DFT results

## SbAs3Te6 (P21/m)
hybrid DFT (HSE06) results
theoretical band gap Eg: 0.7 eV

## hexagonal Pb1 Pt2 Sn1 (P-6m2, #187)
DFT (r2SCAN) results
ρ_calc: 13.99 g/cm³
E_compound − E_competing phases: 25 meV per atom
energy of cohesion: 4.80 eV/atom
electronic density of states at the Fermi level N(EF): 0.39 per eV per atom

## monoclinic Al3 Cd1 P5 Si1 (P21, #4)
DFT (r2SCAN) results
atomic volume: 21 A^3/atom

## hexagonal Ca1 Pt1 Sn1 (11-21) surface (P-62m, #189), slab: large
RPBE results
E_ads(H) from RPBE: -0.21 eV
CH3 adsorption energy (RPBE): 0.82 eV
RPBE adsorption energy difference ΔE_H − ΔE_CH3: -1.03 eV